Formula	Symmetry	Method	n (HSE06)	Birefringence at the HSE06 level	measured
EuSO4 (europium(II) sulfate)	No. 88	HSE06, on the structure from r2SCAN, of the electrons alone, at long wavelengths	1.712	0.007	EuSO4 (BaSO4 type, Pnma): refractive index = 1.666 (single crystal, at 589 nm, least principal value)
Hf2SnO6	Pbcn	HSE06, on the structure from r2SCAN, of the electrons alone, at long wavelengths	2.013	0.055	-
PdAgKF6	No. 216	HSE06, on the structure from r2SCAN, of the electrons alone	1.605	0.000	-